Calculations on the band of the Si-O stretch of OH bonded to Si (mixed with the motion of the slab's own bonds; bend of OH bonded to Si; the 2nd highest in wavenumber of 3 such; 2 modes per cell) at the reacting site after the step O-H* + Si(nPr)(OMe)3 → O-Si(OMe)3* + C3H8 on hydroxylated α-cristobalite SiO$_{2}$(101) (single silanols, 4.9 OH/nm²) (computational cell 1.6 nm² in area) with PBEsol (remark: the product may have lower forms) yield a mean length of the stretching bonds of 1.630 Å.